First-principles data

[DFT (PBEsol)] In₃GaSeS₃ (Pm) (remark: doubtful: it relaxed to a cell whose proportions differ from the given one's by over 8%): ε_s = 19.6
[r²SCAN+D3(BJ)] TiMoReS6 (Cm): volume per atom = 17.9 Å^3/atom
[DFT (PBEsol)] BeAg₂TiSe₄ (I4̄), at 1 gigapascals: lowest zone-center optical phonon frequency (negative if imaginary) = 24.68 1/cm, mean high-frequency relative permittivity = 10.54, directionally averaged long-wavelength refractive index = 3.246
[PET-OMAD-S (machine-learned potential)] Ta₂WN₃ (Cm) (remark: without LO-TO splitting): maximum zone-center phonon frequency (no LO-TO splitting) = 566 1/cm
[DFT (PBEsol)] Hf4AgGa (I422): electronic DOS in a window of about ±0.2 eV centered on the Fermi energy = 1.048 states/eV per atom, VRH shear modulus G = 36.06 GPa, VRH Young's modulus = 98.74 GPa, C11 = 169.9 GPa, C12 = 96.90 GPa, C13 = 106.9 GPa
[PET-MAD-S 1.6 (machine-learned potential)] HgZn2SSe2 (Cm): bulk elastic modulus = 59 GPa
[hybrid DFT (HSE06)] TiGaSi (Cmcm), at 3 GPa: volume per atom = 14.5 Å^3/atom
[DFT (PBEsol)] Tl₂CdSnTe₃Se (Cm): calculated band gap E_g = 0.00 eV
[r²SCAN+rVV10] V₃S₂ (I4/mmm): lowest zone-center optical phonon frequency (negative if imaginary) = 80.71 1/cm
[DFT (r2SCAN)] Ir₂B₃ (P6₃/mmc): C33 = 817.7 GPa, C44 = 123.9 GPa, Voigt-Reuss-Hill Poisson ratio ν_VRH = 0.326, longitudinal wave velocity of the polycrystalline aggregate = 5.837 km/s, isotropic aggregate V_S = 2.969 km/s, elastic Debye temperature θ_D = 456.5 K
[HISS] SbGa₂Al₃As₆ (P3m1): volume per atom = 24.2 Å^3/atom
[r²SCAN+D3(BJ)-ATM] MgBeZn₂Te₄ (P3m1): volume per atom = 27.9 Å^3/atom
[hybrid DFT (HSE06)] ZrMo₂SiC₄ (P3m1), (101̄0)-plane biaxial strain: +1%: electronic DOS in a window of about ±0.2 eV centered on the Fermi energy = 0.242 states/eV per atom, elastic strain energy = 2.325 meV atom⁻¹, average in-plane normal stress (+ tensile, − compressive) = 2.937 GPa
[DFT (PBEsol)] Al₂SnSe (I4̄2d), (110)-plane biaxial strain: +1%: elastic strain energy = 1.676 meV atom⁻¹, average in-plane normal stress (+ tensile, − compressive) = 0.999 GPa
[DFT (PBEsol)] InBi (indium bismuthide) (P4/nmm), (001)-plane biaxial strain: +1.6% (remark: doubtful): electronic DOS in a window of about ±0.2 eV centered on the Fermi energy = 0.329 states/eV per atom, elastic strain energy = 3.032 meV atom⁻¹
[rVV10] Sn₂PtS₃Se₃ (P3m1), -2.4% uniaxial strain parallel to [0001]: volume per atom = 23.2 Å^3/atom
[MACE-MPA-0+D3(BJ) (machine-learned potential)] Sr₂P₂O₂S₃ (C2/m): lowest zone-center optical phonon frequency (negative if imaginary) = -240.2 1/cm
[DFT (r2SCAN)] Sr2Sc3InO8 (Cm): lowest zone-center optical phonon frequency (negative if imaginary) = 82.76 1/cm
[SCAN0] LiYSe2 (P4/mmm): calculated band gap E_g = 1.90 eV
[optB88-vdW] TiAuAg₂ (I4/mmm): volume per atom = 17.2 Å^3/atom
[DFT (PBEsol)] Hf2RhAu3 (P4mm): E_form = -0.70 eV per atom
[hybrid DFT (HSE06)] Ni₄Au (R3̄m), at 6 gigapascals (remark: doubtful: the cell isn't fully relaxed): magnetic moment = 0.73 μB per atom
[DFT (r2SCAN)] RuCu₂Al₃ (P4/mmm): electronic DOS in a window of about ±0.2 eV centered on the Fermi energy = 0.177 states/eV per atom, direction-averaged Drude plasma frequency = 5.593 eV, in-plane Drude plasma frequency = 6.120 eV, Drude plasma energy ħω_p along the c axis = 4.352 eV, directionally averaged resistivity–mean free path product = 15.59 10⁻¹⁶ Ω m², ab-plane ρ × λ = 13.39 10⁻¹⁶ Ω m²
[LDA (VWN)] Au2Al2Se3S (Pm): calculated band gap E_g = 1.47 eV
[DFT (PBEsol)] CaNi₂Cd (R3̄m): volume per atom = 19.1 Å^3/atom
[DFT (PBEsol)] ZnWO₄ (zinc tungstate) (I4₁/a): lowest zone-center optical phonon frequency (negative if imaginary) = -92.65 1/cm, mean high-frequency relative permittivity = 5.359, directionally averaged long-wavelength refractive index = 2.315, birefringence (n_e − n_o) = -0.145 [lab value: ZnWO4 (P2/c): refractive index = 2.19 (single crystal, at 633 nm)]
[DFT (PBEsol)] Ta₂MoIr (P4/mmm), lattice parameters set to Ta₂MoCo values (remark: doubtful: differences from other cells or methods may come from unequal k-meshes, smearings or other settings; without LO-TO splitting): maximum zone-center phonon frequency (no LO-TO splitting) = 259 1/cm
[DFT (PBEsol)] SrCdSi (I4̄m2): calculated band gap E_g = 0.00 eV
[rev-vdW-DF2] TiTaCo2Si2 (Amm2): electronic DOS in a window of about ±0.2 eV centered on the Fermi energy = 0.787 states/eV per atom
[DFT (r2SCAN)] MgZn2SSe2 (Cmc21): lowest zone-center optical phonon frequency (negative if imaginary) = 59.98 1/cm
[HSE06+D3] Zr₂PtS₆ (P3̄m1): cell length a = 3.608 angstrom, cell length c = 17.21 angstrom, D_calc = 4.877 g/cm3, mean nearest-neighbour (NN) spacing = 2.493 angstrom, smallest first-neighbour distance of platinum = 2.388 angstrom, longest Pt–X distance (X = first-shell neighbor) = 2.388 angstrom
[DFT (r2SCAN)] InGa₃PAs₃ (R3m), +2% uniaxial strain parallel to [11̄00]: avg. transverse strain ε_T = -0.441 %